Simulation summary

According to PBEsol, the (100) surface of Ru3Pt (space group Imm2) (4.1 Å film) has an E$_{surf}$ of 3.1 J m⁻². According to PBE, orthorhombic CN$_{2}$NbTi$_{2}$(0 0 1) surface (space group Immm) (4.6 Å film) has an E$_{surf}$ of 2.5 J m⁻². According to PBE, the (100) surface of NiZnSn8 (space group C222) (9.7 Å film) has an E$_{surf}$ of 0.5 J m⁻². At the r2SCAN level, monoclinic AsCrP(1 0 0) surface (space group C2/m) (7.3 Å film) (remark: doubtful: it includes the strain energy of another functional's geometry) shows an E$_{surf}$ of 1.3 J m⁻². According to PBE, orthorhombic SeTi(0 0 1) surface (space group Pnma) (6.2 Å film) (remark: doubtful: it includes the strain energy of another functional's geometry) has an E$_{surf}$ of 0.9 J m⁻². According to vdW-DF-cx, trigonal Au$_{2}$CuSn$_{3}$(10$\bar{1}$0) surface (space group P$\bar{3}$m1) (11.1 Å film) (remark: doubtful: it includes the strain energy of another functional's geometry) has an E$_{surf}$ of 1.1 J m⁻². According to MACE-MPA-0 (machine-learned potential), monoclinic Cu$_{5}$Ni$_{2}$(1 0 0) surface (space group C2/m) (11.9 Å film) has an E$_{surf}$ of 1.8 J m⁻². At the r2SCAN level, tetragonal As$_{2}$CuSn(1 1 0) surface (space group I$\bar{4}$2d) (8.2 Å film) (remark: doubtful: it includes the strain energy of another functional's geometry) shows an E$_{surf}$ of 0.7 J m⁻². At the PBE level, tetragonal CaO$_{6}$SrTi$_{2}$(1 0 0) surface (space group I$\bar{4}$2m) (5.4 Å film) (remark: doubtful: it includes the strain energy of another functional's geometry) shows an E$_{surf}$ of 0.8 J m⁻². At the PBE level, the (110) surface of LiAg2Cd (space group Fm-3m) (6.9 Å film) shows an E$_{surf}$ of 0.7 J m⁻². At the vdW-DF-cx level, orthorhombic GeSiTi(0 1 0) surface (space group Fdd2) (4.3 Å film) (remark: doubtful: it includes the strain energy of another functional's geometry) shows an E$_{surf}$ of 1.9 J m⁻². According to PET-OMat-S (machine-learned potential), bcc Fe(0 0 1) surface (space group Im$\bar{3}$m) (14.2 Å film) has an E$_{surf}$ of 2.7 J m⁻². Measurements on Fe (Im-3m) find a mean surface energy of 2.1 J/m² (generally measured just below the melting point). At the PW91 level, orthorhombic BrCs$_{3}$I$_{2}$(1 0 0) surface (space group Cmmm) (9.4 Å film) (remark: doubtful: it includes the strain energy of another functional's geometry) shows an E$_{surf}$ of 0.1 J m⁻². At the rVV10 level, the (010) surface of Sc4InN5 (space group Immm) (4.6 Å film) (remark: doubtful: it includes the strain energy of another functional's geometry) shows an E$_{surf}$ of 1.3 J m⁻². At the PBEsol level, orthorhombic AlBr$_{4}$Li(1 0 0) surface (space group Cmmm) (8.4 Å film) shows an E$_{surf}$ of 0.4 J m⁻². According to PBE+D3(BJ), the (100) surface of CaBe2Ge2 (space group P4/nmm) (6.1 Å film) (remark: doubtful: it includes the strain energy of another functional's geometry) has an E$_{surf}$ of 1.3 J m⁻².